{"compound": "GaCo3Mg2", "space_group": "R-3m", "method": "PBEsol+SOC", "D(E) averaged from about 0.2 eV below to about 0.2 eV above EF [states/eV per atom]": 0.875, "maximum site-projected spin moment [μB]": 1.316, "largest orbital moment magnitude on any atom [μB]": 0.087}
{"compound": "BiO2", "space_group": "C2/c", "system": "-1.6% strain applied along the [100] axis", "method": "r2SCAN", "energy relative to the unstrained structure [meV/atom]": 1.871, "axial stress under uniaxial loading (tensile positive) [GPa]": -2.632}
{"compound": "CsIrTe2", "space_group": "R-3m", "method": "r2SCAN", "cell volume per atom [Å³ per atom]": 31.0}
{"compound": "ordered Mg0.5Zn0.5Lu", "space_group": "Fm-3m", "method": "MS0", "D(E) averaged from about 0.2 eV below to about 0.2 eV above EF [states/eV per atom]": 0.853, "mean Fermi speed [10⁵ m/s]": 3.313}
{"compound": "ordered Cd0.2Hg0.8Te", "space_group": "R3m", "method": "MS1", "heat of formation [eV atom⁻¹]": -0.28}
{"compound": "NbLi3Se3Te", "space_group": "R3m", "method": "MGGAC", "electron band mass [m₀]": 1.74}
{"compound": "AgNiSr2Si6", "space_group": "Amm2", "method": "PBEsol", "D(E) averaged from about 0.4 eV below to about 0.4 eV above EF [states/eV per atom]": 0.307, "Hill-averaged shear modulus GH [GPa]": 49.22, "VRH-averaged elastic modulus E [GPa]": 124.5, "Γ-point frequency of the computational cell's topmost phonon branch [cm⁻¹]": 373.0, "ΔH_mix relative to SrAgSi3 (I4mm) and SrNiSi3 (I4mm) [meV/atom]": -7.266, "Poisson's ratio (Voigt–Reuss–Hill average)": 0.265}
{"compound": "InRhTiMg", "space_group": "F-43m", "method": "HSE06", "calculated bandgap energy [eV]": 0.81}
{"compound": "GaSc2N3", "space_group": "P-3m1", "method": "HSE06", "calculated direct gap Eg,dir [eV]": 3.182}
{"compound": "Al2Ca2O5", "space_group": "Fmmm", "method": "PBEsol", "cell volume per atom [Å³ per atom]": 11.3}
{"compound": "Al2Te3", "space_group": "R-3m", "method": "LDA", "remark": "without LO-TO splitting", "highest-frequency Γ mode without LO–TO splitting [cm⁻¹]": 317}
{"compound": "La2SH4", "space_group": "R-3m", "method": "DSH", "calculated direct gap Eg,dir [eV]": 3.377}